First-principles data

## MoC [No. 187], F interstitial defect (F_{i}), lowest-energy site, F coordinated by 3 Mo and 6 C
r2SCAN meta-GGA results
F vibrational energy ħω (lowest of three modes, frozen host lattice): 43 meV
F vibrational energy ħω (middle of three modes, frozen host lattice): 97 meV
energy of the highest of the three local vibrational modes of F in a frozen host lattice: 97 meV

## VSi2 [No. 180], F interstitial defect (F_{i}), lowest-energy site, F coordinated by 1 Si and 2 V
r2SCAN meta-GGA results
F vibrational energy ħω (lowest of three modes, frozen host lattice): 32 meV
F vibrational energy ħω (middle of three modes, frozen host lattice): 62 meV
energy of the highest of the three local vibrational modes of F in a frozen host lattice: 67 meV

## ZrC [No. 225], F at a vacancy trap on the Zr sublattice, F coordinated by 5 Zr and 2 C, host C displaced from the lattice sites
r2SCAN meta-GGA results
F vibrational energy ħω (lowest of three modes, frozen host lattice): 31 meV
F vibrational energy ħω (middle of three modes, frozen host lattice): 32 meV
energy of the highest of the three local vibrational modes of F in a frozen host lattice: 38 meV

## TiB2 [No. 191], F_{i} migration, at the top of the highest barrier on the 3D diffusion pathway, 2 B neighboring F
r2SCAN meta-GGA results
lower F vibrational frequency ħω normal to the jump path in a rigid host lattice: 54 meV
upper local-mode energy ħω_⊥ of fluorine transverse to the path (frozen host): 98 meV

## V2N [No. 162], F at a vacancy trap on the N sublattice, energetically preferred N site, 6 V in the coordination shell of F
r2SCAN meta-GGA results
F vibrational energy ħω (lowest of three modes, frozen host lattice): 40 meV
F vibrational energy ħω (middle of three modes, frozen host lattice): 40 meV
energy of the highest of the three local vibrational modes of F in a frozen host lattice: 41 meV